Simulation summary

1. clean W(110), Cl atom (bonded to Si) of intact adsorbed Si(nPr)Cl3, θ = 0.88 nm⁻²: RPBE ΔSCF on r²SCAN+rVV10 geometries (remark: its lab check passed, but had no case like this; at best metastable, as a reacted form is lower; a charge-transfer final state, so the main line may lie higher) Cl 2p3/2 core-level binding energy (CLBE, Fermi-level reference, aligned to one measured peak) 200.60 eV
2. Si2N2O (Cmc21), Sb migration by the interstitial mechanism, path: the lowest for long-range travel along one line, charge -1: r2SCAN meta-GGA (remark: a rival form or path lies close; it may have changed its form; not checked against measurements) migration energy at -2% biaxial strain in the (001) plane 0.969 eV
3. reaction Ti(N(CH3)2)3(Cp)* + H* → Ti(N(CH3)2)3* + CpH* on Si/Ti-terminated C54-TiSi2(131) (axes a < b < c): harmonic transition-state theory on rev-vdW-DF2 (remark: this method missed its lab check on barriers; an adsorbate's ring lies on the surface, and has nearly left its metal; only an estimate, as no saddle converged) base-10 logarithm of the per-site forward rate constant in s⁻¹ at 200 °C and unit coverages 8.2, base-10 logarithm of the per-site forward rate constant in s⁻¹ at 300 °C and unit coverages 8.8, base-10 logarithm of the per-site forward rate constant in s⁻¹ at 400 °C and unit coverages 9.3
4. 4H-SiC (P63mc), Ag on Si's site, 4H polytype, charge -1, spin 1, on the hexagonal site of Si, about C3v symmetry, nucleus: Si with 4 C at 1.81 to 1.90 Å, 3.31 Å from the atom with the most spin, mean of 3 alike: PBEsol on HSE06 geometries integrated spin magnetization in the atom's Voronoi volume 0.007 electrons
5. amorphous Ga-Zn mixed oxide with a molar Ga-to-Zn ratio of 5:1, O atom (bonded to 3 Ga; 3.68 Å from the defect) at an O vacancy (charge +2; the missing O was bonded to 3 Ga; nearest metals Ga at 2.1 Å, Ga at 2.6 Å, Ga at 2.7 Å, Ga at 2.9 Å and Ga at 3.8 Å): r2SCAN meta-GGA (remark: such values missed their lab check; a learned potential made the glass; includes a lasting rearrangement of the glass) ¹⁷O quadrupole coupling constant (C_Q) 5.78 MHz, asymmetry η_Q of the quadrupole coupling tensor 0.78
6. wurtzite GaN, fluorine–scandium complex (FN–ScGa), most stable geometry for each charge state: DD-r²SCAN (remark: not checked against measurements) lowest eigenvalue of the elastic dipole tensor in charge state 0 (positive for lattice expansion) 9.6 eV, middle principal value of the elastic dipole tensor P_ij at q = 0 (positive = expands the crystal) 11.4 eV, elastic dipole tensor, max. principal value (q = 0, > 0 for expansion) 16.2 eV
7. Si(100)-(2×1), with one H on each dimer atom, etch step Cl(g) → Cl (on its neighbour Si), with the surface's Si-Si parted (the first reaction of Cl• near the Si-Si back bond of (*Si)2(*SiH)SiCl), 1.18 nm² cell: r²SCAN+rVV10 (remark: the path was followed in a higher electronic state; without the halogen atom's spin-orbit coupling) ZPE correction to the reaction energy (separated reactants → product) 0.02 eV
8. wurtzite ZnO, nitrogen–zinc complex (N_O–Znᵢ), charge +1, C1 symmetry, further mode above the host's phonon bands: the highest of 2, largest on an O with 4 Zn as neighbours: r2SCAN meta-GGA harmonic frequency 629 cm⁻¹
9. amorphous InGaZnO4, reaction Zn-O + NH3 → Zn-NH2 + H-O of one molecule with one Zn-O bond, at one 1.97 Å bond picked as typical, with the attacked Zn bonded to 5 O, and the leaving O to 1 Ga, 1 Zn and 1 In at angles of 99° and 126° to the bond: r²SCAN+rVV10 (remark: a learned potential made the glass; the attacked bond doesn't fully break) calculated HOMO–LUMO gap of the transition-state cell at Γ 1.40 eV, calculated band gap E_g of the simulation cell (Γ point, product) 1.14 eV
10. Ru(0001)/a-SiO₂/Ru(0001) MIM structure with 1.1 added oxygen atoms per nm², O atom (bonded to 1 Si at 1.60 Å and 1 Ti at 1.82 Å with an angle of 155°; bonded to the added Ti; 3.8 Å into the amorphous SiO2 from the electrode's outer plane) at Ti on Si's site (2.6 Å into the amorphous SiO2 from the electrode's outer plane) in a stack: LAK ΔSCF on r²SCAN geometries (remark: atoms' shifts narrowly missed their lab check; one small model of the interface) E_B(O 1s, with defect) − E_B(O 1s, same atom without defect) -1.34 eV
11. gas-phase reaction Rh(C5H5)(C4H6) + CH₃SH → Rh(CH₂CHCHCH₂)(CH₃S) + C5H6: r²SCAN-D4//ωB97X-D3(BJ) (remark: the same calculation in ωB97M-V missed its lab check on activation energies; the saddle lies below the separated products; part of the path wasn't followed, so the barrier may be higher) enthalpy of the singlet transition state relative to the separated reactants at 298 K 61.8 kJ/mol
12. the reaction CHCHCHCHCH* → CHCHCHCHC* + H* on Pt(111): rev-vdW-DF2 (remark: not checked against measurements) reaction energy for separately adsorbed reactants and products -0.10 eV
13. diffusion of Cu along the Σ11 (113)[1-10] symmetric tilt GB in fcc Ir: DFT (PBEsol) (remark: the same calculation in r2SCAN missed its lab check) energy barrier for migration along [1-10] of the pair formed by Cu on an Ir site and an Ir vacancy 1.36 eV, energy barrier for migration along [33-2] of the pair formed by Cu on an Ir site and an Ir vacancy 2.44 eV
14. cubic Y₂O₃, silicon–hydrogen complex (Si_Y–Hᵢ), charge +1, spin 1/2, on the Y site with 6 O at a mean 2.28 Å, about C1 symmetry, nucleus: H with 1 O at 1.00 Å and 2 Y at 2.64 to 2.71 Å, part of the defect, 2.1 Å from the atom with the most spin: HSE06 hybrid DFT (remark: this charge is never the stable one) ¹H HFC A_xx (principal value of smallest magnitude) 46.2 MHz, ¹H principal hyperfine coupling constant (intermediate in magnitude) -55.3 MHz, largest-magnitude eigenvalue of A(¹H) -56.3 MHz
15. hexagonal Ta₅N₆ (No. 193), oxygen interstitial defect (Oᵢ), lowest-energy site, O referenced to H₂O with H₂ as by-product: r²SCAN+rVV10 on rescaled r²SCAN geometries (remark: not checked against measurements; the real crystal is probably full of vacancies, unlike this ideal one) solution energy E_sol excluding zero-point energy 3.08 eV, solution energy E_sol with r²SCAN ZPE 2.88 eV
16. rutile GeO2 (P42/mnm), Al on Ge's site next to N on O's site, charge +1, spin 1/2, about C1 symmetry, nucleus: O with 1 N at 1.42 Å, 1 Al at 1.97 Å and 1 Ge at 2.03 Å, 1.42 Å from the atom with the most spin: r²SCAN on HSE06 geometries (remark: this charge is never the stable one; in a test radical the isotropic part was over 25% off the all-electron value) Fermi contact hyperfine coupling a_iso of ¹⁷O -17.3 MHz, axial component of the ¹⁷O hyperfine tensor, (A∥ − A_iso)/2 -13.7 MHz
17. the reactant complex of the gas-phase silylation MoF5 + SiHCl3 → Mo(SiCl3)F4 + HF, doublet: ωB97X-D3(BJ) r(H–F) for the bond made in the reaction 2.63 angstrom, Mayer bond order for the hydrogen–fluorine bond established in the course of the reaction 0.00
18. NaTaO₃ crystallized in a perovskite lattice, epitaxial (110) film, in-plane biaxial strain of -2%, orthorhombic Pnma, pseudocubic cell with a ≤ b: DFT (PBEsol) (remark: the same calculation in r2SCAN+rVV10 missed its lab check; r2SCAN+rVV10 missed a lab check of how strain shifts anatase's soft mode; the soft mode is very sensitive to the pseudopotentials) frequency of the a-polarised soft phonon 82 cm⁻¹, polar soft-mode frequency ω_SM along b 82 cm⁻¹, soft phonon frequency for polarization along c 147 cm⁻¹, soft-mode fraction of the ionic dielectric constant along a 0.63, soft-mode fraction of the ionic dielectric constant along b 0.63, fraction of the c-axis ionic permittivity due to the soft mode 0.84
19. amorphous In-Zn mixed oxide with a molar In-to-Zn ratio of 1:2, Zn atom (bonded to 4 O; 3.48 Å from the defect) at an O vacancy holding one H (charge +1; as H on metal; the missing O was bonded to 4 Zn; nearest metals Zn at 1.9 Å, Zn at 1.9 Å, Zn at 2.4 Å, Zn at 3.1 Å and Zn at 3.2 Å): LAK on r²SCAN geometries (remark: such values missed their lab check; a learned potential made the glass) nuclear quadrupole coupling constant C_Q of ⁶⁷Zn -15.4 MHz
20. Si-Si bond oxidation of SiH₃-SiH₃ (silicon cluster model) by Br₂ in aqueous solution, oxidation in a single elementary step, 1 molar etchant, 3 more waters included explicitly: r²SCAN-D4/SMD//B3LYP-D4 (remark: this method missed its lab check; the change with temperature is unreliable) decadic logarithm of the Eyring–Polanyi rate per bond in s⁻¹ at 80 °C with etchant at 1 mol dm⁻³ 3.9
21. Ga₂O₃ in the amorphous phase, O atom (bonded to 3 Ga; 3.68 Å from the defect) at an O vacancy (charge +2; the missing O was bonded to 3 Ga; nearest metals Ga at 1.6 Å, Ga at 2.1 Å, Ga at 2.2 Å, Ga at 3.1 Å and Ga at 3.3 Å): r2SCAN meta-GGA (remark: such values missed their lab check; a learned potential made the glass; includes a lasting rearrangement of the glass) ¹⁷O quadrupole coupling constant (C_Q) 6.23 MHz, asymmetry η_Q of the quadrupole coupling tensor 0.48
22. gaseous AlCl(OH), name: chloro(hydroxo)aluminium: binary-encounter-Bethe (BEB) theory on G0W0 levels//ωB97X-D3(BJ) (remark: this method missed its lab check) maximum total EI cross section 8.42 Å²
23. inward F diffusion at Mo(100), most weakly bound F adatom at a coverage of 10.1 atoms/nm² (8 per cell), the rest remaining adsorbed, from its most stable surface site to its most stable subsurface site within 2.15 Å of the surface: r²SCAN+rVV10 on rescaled rev-vdW-DF2 geometries (remark: not checked against measurements; a lower route may have been missed; the saddle leads to a state with another adatom moved) overall ΔE‡ (no ZPE correction) 4.42 eV
24. amorphous oxide with a metal composition of In:Ga:Zn = 2:1:3, O atom (bonded to 1 In and 3 Zn; 2.68 Å from the defect) at interstitial H (charge -1; as a hydroxyl; nearest metals Zn at 2.3 Å, Zn at 2.4 Å, Zn at 2.5 Å, Zn at 2.6 Å and In at 2.8 Å): HSE06 on r²SCAN geometries (remark: such values missed their lab check; a learned potential made the glass; metals trap two of the electrons, and in HSE06 such forms are almost never as stable as charge +1; includes a lasting rearrangement of the glass) ¹⁷O quadrupole coupling constant (C_Q) -1.33 MHz
25. Hf₀.₅Zr₀.₅O₂/SiO₂/Si(001), O atom (bonded to 1 Si at 1.59 Å and 1 Zr at 1.98 Å with an angle of 170°; 2.4 Å from the defect's centre; 0.1 Å into the amorphous SiO2 from the SiO2/Hf0.5Zr0.5O2 interface nearest the channel's lower face) at interstitial H (charge -1; 1.6 Å into the amorphous Hf0.5Zr0.5O2 from the SiO2/Hf0.5Zr0.5O2 interface nearest the channel's lower face) in a stack: r²SCAN ΔSCF on HSE06 geometries (remark: atoms' shifts narrowly missed their lab check; one small model of the interface; includes a wider rearrangement of the stack) O 1s XPS chemical shift from the mean line inside the amorphous SiO₂ on the top face of the channel in the defect-free stack -1.41 eV
26. amorphous Ga-Zn mixed oxide with a molar Ga-to-Zn ratio of 2:1, O atom (bonded to 3 Ga; 3.17 Å from the defect) at interstitial H (charge -1; as a hydroxyl; nearest metals Ga at 2.4 Å, Zn at 2.4 Å, Zn at 2.5 Å, Ga at 3.0 Å and Ga at 3.4 Å): r2SCAN meta-GGA (remark: such values missed their lab check; a learned potential made the glass; metals trap two of the electrons; includes a lasting rearrangement of the glass) ¹⁷O quadrupole coupling constant (C_Q) 5.09 MHz, asymmetry η_Q of the quadrupole coupling tensor 0.58
27. 5-layer stack of H-MoTe2 in AbA CaC BcB CaC AbA stacking, site letters run upward through the stack, cations lowercase and anions uppercase: rev-vdW-DF2 (remark: not checked against measurements) a (fixed at the monolayer value) 3.523 angstrom, electrostatic potential offset between vacuum plateaus (top minus bottom) 0.0 mV, out-of-plane polarization P_2D (positive upward) 0.000 pC/m
28. aqueous Ge-Si scission with F⁻ as the etching species (GeH₂(SiH₃)-SiH₃ cluster for SiGe), 1 M etchant, no further explicit water, direct path not via an adduct: LC-ωPBE-D3(BJ)/SMD//B3LYP-D4 (remark: this method missed its lab check; with so few waters the separated reactants lie too high, so the etchant seems too reactive) ΔG(separated reactants → reactant complex) at 25 °C 18.1 kJ/mol, Gibbs energy ΔG of the post-reactive complex relative to the reactants at infinite separation (25 °C) 110.2 kJ/mol
29. cubic BN (F-43m) with Ge on 3.12% of the B sites (2.7×10²¹ cm⁻³), periodic array of neutral dopants, at the undoped r2SCAN lattice, no spin-orbit coupling: LAK on r²SCAN geometries (remark: not checked against measurements) band velocity renormalization v/v_undoped at the Fermi surface (corrected for Brillouin-zone folding) 0.99, Bloch character of the unfolded band at the Fermi energy 96 %, relative Ge weight in the band's Fermi-surface states 9.9 %, pre-doping band weight on the replaced atom at E_F 2.0 %
30. 4H-SiC slab with SiO₂-covered polar surfaces, Si atom (bonded to 3 C at 1.77 to 1.80 Å; 2.9 Å from the defect's centre; 1.3 Å into the 4H-SiC from the interface at the Si face (0001) of 4H-SiC) at interstitial H (charge +1; 1.1 Å into the amorphous SiO2 from the interface at the Si face (0001) of 4H-SiC) in a stack: HSE06 ΔSCF (remark: atoms' shifts narrowly missed their lab check; one small model of the interface; the frozen core made Si's shifts 12% too large in test molecules) E_B(Si 2p, with defect) − E_B(Si 2p, same atom without defect) 1.16 eV
31. otherwise hydrogen-covered germanium (110) face, band of the Ge-H stretch of GeH bonded to three Ge (2 modes per cell) beside the reacting site before the step BH3(g) → BH2* + H* (at two bonded surface atoms (bare Ge and bare Ge)), cell area 1.4 nm²: r²SCAN+rVV10 ω_harm (intensity-weighted mean) 2034 cm⁻¹, anharmonic vibrational frequency in the Morse approximation 1953 cm⁻¹, harmonic wavenumber after deuteration (H → D) 1448 cm⁻¹
32. α-cristobalite SiO₂ (101) with silanol number α_OH = 4.9 nm⁻² (single silanols), Cl atom (bonded to Al; accepting 2 H bonds from O) of intact adsorbed AlEt2Cl, θ = 0.61 nm⁻²: r²SCAN on r²SCAN+rVV10 geometries ground-state Bader charge of Cl -0.81 e, Bader atomic charge q(Cl) in the core-hole final state, hole charge counted 0.00 e, Bader electrons gained by the adsorbate upon core-hole creation (overestimates the charge transfer) 0.10